DD-PBE0 on HSE06 geometries gives a nearest-neighbor Hf_{Zr}–Oᵢ pair in monoclinic zirconium(IV) oxide [P2₁/c] (charge +1, spin 1/2, about C1 symmetry, nucleus: Zr with 8 O at 2.10 to 2.30 Å, 2.19 Å from the atom with the most spin) (remark: this charge is never the stable one; the isotropic part lacks core polarization) a ⁹¹Zr anisotropic hyperfine coupling constant b (A∥ = a + 2b) of -0.27 MHz.